compound & space group & system & theory & result \\
\hline
Cu$_5$Co$_7$ & P3m1, trigonal & lattice fixed to that of Rh$_5$Co$_7$ & DFT-r2SCAN & density of electronic states g(E) within roughly 0.4 eV on either side of the Fermi level 0.660 states/eV per atom; spin polarization near the Fermi level -57.47 %; highest spin moment of any atom 2.111 μ_B \\
Zr$_2$Pt$_2$Te$_3$Se$_5$ & Pm, monoclinic & uniaxial strain ∥ [010]: +0.8% & DFT-HSE06 & density of electronic states g(E) within roughly 0.4 eV on either side of the Fermi level 0.106 states/eV per atom \\
YbPt$_5$ & Cm, monoclinic & - & MGGAC & density of electronic states g(E) within roughly 0.4 eV on either side of the Fermi level 0.800 states/eV per atom \\
Ni$_3$GeSe$_4$ & Fmm2, orthorhombic & - & DFT-PBEsol & density of electronic states g(E) within roughly 0.4 eV on either side of the Fermi level 0.742 states/eV per atom \\
Ni$_8$AgAu$_3$ & P-6m2, hexagonal & - & optPBE-vdW & density of electronic states g(E) within roughly 0.4 eV on either side of the Fermi level 1.794 states/eV per atom; spin polarization near the Fermi level -47.61 %; highest spin moment of any atom 0.453 μ_B \\
Pb$_4$N$_2$Se & Cmcm, orthorhombic & - & DFT (LDA) & density of electronic states g(E) within roughly 0.4 eV on either side of the Fermi level 0.170 states/eV per atom \\
Co$_3$PO$_8$ & R-3m, rhombohedral & at a pressure of 20 GPa & DFT-PBEsol & density of electronic states g(E) within roughly 0.4 eV on either side of the Fermi level 0.631 states/eV per atom; spin polarization near the Fermi level -64.47 %; highest spin moment of any atom 0.530 μ_B \\
Ta$_2$TiWCo$_8$ & P-4m2, tetragonal & - & N12 & density of electronic states g(E) within roughly 0.4 eV on either side of the Fermi level 1.609 states/eV per atom; spin polarization near the Fermi level -10.36 %; highest spin moment of any atom 0.375 μ_B \\